DFT results

HSE06 gives a sheet of LuH2Br a VBM depth below vacuum of 5.27 eV.

SCAN+rVV10 predicts that the (11-20) surface of SrPtWO6 in P312 (7.9 Å film) (remark: doubtful: it includes the strain energy of another functional's geometry) has a specific surface energy of 1.43 J/m².